| Crystal | Space group | Theory | Result |
|---|---|---|---|
| trigonal Pa(SO4)2I | P-3m1 | r2SCAN shifted to the HSE06 gap | onset of direct absorption at 10 per μm 1.95 eV; efficiency of an ideal solar cell 0.5 μm thick by direct absorption 22.2 % |
| cubic Rb2LiGdF6 | Fm-3m | r2SCAN shifted to the HSE06 gap | onset of direct absorption at 10 per μm 9.85 eV; direct absorption at 589 nm 0.00 per μm; efficiency of an ideal solar cell 0.5 μm thick by direct absorption 0.0 % |
| BaSrCaSeO6 | F-43m | r2SCAN shifted to the HSE06 gap | onset of direct absorption at 10 per μm 6.00 eV; direct absorption at 589 nm 0.00 per μm; efficiency of an ideal solar cell 0.5 μm thick by direct absorption 0.0 % |
| delta-UO3 | - | r2SCAN shifted to the HSE06 gap | onset of direct absorption at 10 per μm 4.09 eV; direct absorption at 589 nm 0.00 per μm; efficiency of an ideal solar cell 0.5 μm thick by direct absorption 0.0 % |
| HgTaI6 | C2/m | r2SCAN+rVV10 shifted to the HSE06 gap | onset of direct absorption at 10 per μm 1.25 eV; efficiency of an ideal solar cell 0.5 μm thick by direct absorption 31.3 % |
| cubic PbF2 | - | r2SCAN shifted to the HSE06 gap with spin–orbit coupling | onset of direct absorption at 10 per μm 5.57 eV; direct absorption at 589 nm 0.00 per μm; efficiency of an ideal solar cell 0.5 μm thick by direct absorption 0.0 % |
| double perovskite Cs2NaErBr6 | - | r2SCAN+rVV10 shifted to the HSE06 gap | onset of direct absorption at 10 per μm 5.98 eV; direct absorption at 589 nm 0.00 per μm; efficiency of an ideal solar cell 0.5 μm thick by direct absorption 0.0 % |
| cubic Cs2LiInF6 | Fm-3m | r2SCAN shifted to the HSE06 gap | onset of direct absorption at 10 per μm 8.09 eV; direct absorption at 589 nm 0.00 per μm; efficiency of an ideal solar cell 0.5 μm thick by direct absorption 0.0 % |